Calculated properties

1. β-Ga2O3 (010) surface without adsorbates, Cl atom (bonded to Mo, and to Ga of the surface; one of 2 alike) of intact adsorbed MoO2Cl2, θ = 0.73 nm⁻²: r2SCAN on r2SCAN+rVV10 geometries (remark: the surface is metastable, as it has a lower form; at best metastable, as a reacted form is lower) ground-state Bader charge of Cl -0.53 e, Cl Bader charge (core-hole state, incl. hole charge) 0.08 e, number of electrons gained by the adsorbate on core-hole formation from Bader analysis, which overestimates the charge transfer 0.31, initial-state ΔBE(Cl 2p3/2) range across like atoms (max − min) 0.20 eV
2. Mn at the Mo(110)/TiN(111) coincidence interface with N-terminated TiN, one impurity atom per 0.98 nm², near-coincidence match of 14:13 surface cells, in-plane rotation 0.8°, misfit accommodated by straining TiN 0.2% and -2.7%: RPBE (remark: the same calculation in r2SCAN missed its lab check; an idealized interface, with no sites tried inside the TiN; the fracture surfaces are metastable) Rice-Wang change in work of separation per solute atom, solute on the TiN fracture surface (negative if embrittling) -1.47 eV
3. 1T-hafnium disulfide, Ti_i, atoms exchanged with reservoirs of the pure elements: HSE06 hybrid DFT (remark: a lower state may be missing; not converged with the cell's size; the guest may have taken a host atom's site; a hybrid suits this metal reservoir poorly; not checked against measurements) formation energy in the +4 charge state with the Fermi level at the valence band maximum -5.79 eV
4. V_N + 2H defect close to the Si3N4/Si(001) interface, within non-crystalline Si3N4, 2.1 Å from interface no. 1: HSE06 hybrid DFT (remark: one site in one model; the passivant doesn't stay bonded at the defect) total spin magnetisation in charge state +2 1 μ_B, largest atomic Hirshfeld spin population, on Si, charge state +2 0.48 μ_B
5. amorphous In-Zn mixed oxide with a molar In-to-Zn ratio of 1:2, O atom (bonded to 2 In and 2 Zn; 2.61 Å from the defect) at an O vacancy with one H 2.9 Å away (charge -1; as H on metal; the missing O was bonded to 1 In and 3 Zn; the metals nearest to the vacant site are Zn at 1.5 Å, Zn at 1.6 Å, Zn at 1.9 Å, In at 2.7 Å and In at 2.9 Å): LAK on r2SCAN geometries (remark: such values missed their lab check; a learned potential made the glass; metals trap two of the electrons, and in HSE06 such forms are almost never as stable as charge +1) C_Q (e²qQ/h) of ¹⁷O 1.76 MHz
6. wurtzite AlN (P63mc), C on N's site next to Si on Al's site, charge +1, spin 1/2, about Cs symmetry, nucleus: N with 4 Al at 1.87 to 1.93 Å, 3.07 Å from the atom with the most spin: r2SCAN on HSE06 geometries quadrupolar coupling constant CQ for nitrogen-14 0.53 MHz, Voronoi spin population of the atom 0.069 electrons
7. ordered ZnSe0.25S0.75 (P-43m), Re_Zn, ordered alloy: r2SCAN meta-GGA (remark: the spin is unsure) unpaired electron count at charge +3 2, unpaired electron count at charge +2 1, unpaired electron count at charge +1 0.0, unpaired electron count at charge -1 4, Re local moment for q = +3 (PAW sphere) 1.34 μ_B, Re local moment for q = +2 (PAW sphere) 0.72 μ_B
8. 3-atom Re cluster on the bare m-HfO2(-111) surface, most stable of the structures adsorbed flat: r2SCAN+rVV10 (remark: the flat form isn't level) smallest Re-Re separation within the cluster 2.22 angstrom, minimum distance to surface O atoms 2.00 angstrom, Q_Bader of the cluster 0.38 e, Hirshfeld-partitioned net spin moment on the supported cluster 0.8 μ_B, E_adh (vs. isolated cluster at its as-adsorbed geometry, positive if bound) 6.66 eV
9. gaseous InF, name: indium monofluoride: binary-encounter-Bethe (BEB) theory on G0W0 levels//ωB97X-D3(BJ) (remark: not checked against measurements) 100 eV total electron ionisation (EI) cross-section 5.59 Å², 200 eV total electron ionisation (EI) cross-section 4.95 Å², 500 eV total electron ionisation (EI) cross-section 3.24 Å², 1000 eV total electron ionisation (EI) cross-section 2.06 Å²
10. V segregated at the Σ5 (210)[001] symmetric tilt grain boundary in fcc Cu, preferred segregation site, areal solute density 1/0.86 nm⁻²: r2SCAN meta-GGA shortest V–Cu interatomic distance involving the solute 2.64 angstrom, Bader charge of the V solute 1.02 e, Hirshfeld-partitioned magnetic moment of solute V 2.38 μ_B, V_Voronoi of the V solute 14.0 Å^3
11. pristine platinum (111) substrate, surface Pt atom (bonded to 9 Pt, and to C of the adsorbate; 0.2 Å above the adsorbate-free surface's top heavy atom) beside reacted SiMe3(NHSiMe3) (split into C5H16NSi2 (on Pt) and CH3 (on Pt)), θ = 0.94 nm⁻²: r2SCAN ΔSCF on r2SCAN+rVV10 geometries (remark: its lab check passed, but had no case like this; other products may be lower) Pt 4f7/2 binding energy (referenced to the Fermi level, calibrated to one measured line) 71.51 eV, Pt 4f7/2 BE shift from the substrate signal 0.45 eV, initial-state Pt 4f7/2 chemical shift referenced to the substrate signal -0.01 eV, core-hole screening contribution to the Pt 4f7/2 BE shift relative to the substrate signal 0.46 eV
12. bare GaP(110), etch step *PH + HF(g) → F (on 1 Ga) + *PH-H (HF splitting its H-F bond; once the site has reacted with 1 HF), 1.25 nm² cell: r2SCAN+rVV10 (remark: not checked against measurements; other bonds change too) overall reaction energy of the same dissociative step from non-interacting reactants to the most stable final state found (which may not be bonded as written) -0.73 eV